First-principles data

[LC-ωPBE-D3(BJ)/SMD//B3LYP-D4] the aqueous reaction HOCl + SiH3(GeH3) → HCl + SiH2(OH)(GeH3), undissociated molecules at 1 mol/L in pure water, no explicit solvent (remark: checked against only a few measurements): ΔrG(25 °C) = -326.9 kJ/mol
[LC-ωPBE-D3(BJ)/SMD//B3LYP-D4] the aqueous reaction CH3C(O)OOH + H12Si6 (SMILES [SiH2]1[SiH2][SiH2][SiH2][SiH2][SiH2]1) → CH3COOH + H12OSi6 (SMILES O1[SiH2][SiH2][SiH2][SiH2][SiH2][SiH2]1), undissociated molecules at 1 mol/L in pure water, no explicit solvent (remark: checked against only a few measurements): ΔrG(25 °C) = -470.2 kJ/mol
[r²SCAN-D4/SMD//B3LYP-D4] aqueous reaction HOCl + H16OSi10 (SMILES O[Si]12[SiH2][SiH]3[SiH2][SiH]([SiH2][SiH]([SiH2]3)[SiH2]1)[SiH2]2) → HCl + H16O2Si10 (SMILES O[Si]12O[SiH2][SiH]3[SiH2][SiH]([SiH2][SiH]([SiH2]3)[SiH2]1)[SiH2]2), purely implicit solvation in pure water, undissociated molecules at 1 M (remark: checked against only a few measurements): ΔrG(25 °C) = -406.1 kJ/mol
[LC-ωPBE-D3(BJ)/SMD//B3LYP-D4] the aqueous reaction H2O + SiF(OH)(GeH3)2 → SiF(OH)2(GeH3) + GeH4, undissociated molecules at 1 mol/L in pure water, no explicit solvent (remark: checked against only a few measurements): ΔrG(25 °C) = -103.5 kJ/mol
[ωB97M-V/C-PCM//B3LYP-D4] aqueous reaction H2O + [SiF3(OAl(OH)3)]⁻ → SiF3(OH) + [Al(OH)4]⁻, purely implicit solvation in pure water, undissociated molecules at 1 M (remark: checked against only a few measurements): ΔrG(25 °C) = 47.9 kJ/mol
[ωB97M-V/C-PCM//B3LYP-D4] reaction SiF₃(CH₂CH₃) + HF → CH₃(CH₃) + SiF₄ in aqueous solution, purely implicit solvation in pure water, undissociated molecules at 1 M (remark: checked against only a few measurements): ΔrG(25 °C) = -106.2 kJ/mol
[ωB97M-V/SMD//B3LYP-D4] reaction H₂O₂ + GeF(OH)(GeH₃)₂ → H₂O + GeF(OH)(GeH₃)(OGeH₃) in aqueous solution, purely implicit solvation in pure water, undissociated molecules at 1 M (remark: checked against only a few measurements): ΔrG(25 °C) = -375.8 kJ/mol, electronic energy change of the reaction = -391.2 kJ/mol
[ωB97M-V/C-PCM//B3LYP-D4] aqueous reaction H3PO4 + Zn(OH)(SeH)(H2O)2 → Zn(OH)(OP(O)(OH)2)(H2O)2 + SeH2, purely implicit solvation in pure water, undissociated molecules at 1 M (remark: checked against only a few measurements): ΔrG(25 °C) = 11.9 kJ/mol
[ωB97M-V/SMD//B3LYP-D4] the aqueous reaction CH3COOH + Ti(OH)3(OTi(OH)3) → Ti(OH)3(OC(O)(CH3)) + Ti(OH)4, undissociated molecules at 1 mol/L in pure water, no explicit solvent (remark: checked against only a few measurements): ΔrG(25 °C) = 20.6 kJ/mol, electronic energy change of the reaction = 34.8 kJ/mol
[PBE0-D3(BJ)/SMD//B3LYP-D4] reaction of H₃PO₄ with Si(OH)₃(OGa(OH)₂(H₂O)) in aqueous solution to form P(O)(OH)₂(OGa(OH)₂(H₂O)) and Si(OH)₄, purely implicit solvation in pure water, undissociated molecules at 1 M (remark: checked against only a few measurements): ΔrG(25 °C) = -26.4 kJ/mol
[PBE0-D3(BJ)/SMD//B3LYP-D4] transformation of Mo(O)₂(OH)(NHMo(O)₂(OH)) into Mo(O)₂(OH)(NH₂) and Mo(O)₂(OH)₂ by reaction with H₂O under aqueous conditions, purely implicit solvation in pure water, undissociated molecules at 1 M (remark: checked against only a few measurements): ΔrG(25 °C) = -60.1 kJ/mol
[ωB97M-V/C-PCM//B3LYP-D4] reaction HF + ZrF₃(NH₂) → NH₃ + ZrF₄ in aqueous solution, purely implicit solvation in pure water, undissociated molecules at 1 M (remark: checked against only a few measurements): ΔrG(25 °C) = -104.1 kJ/mol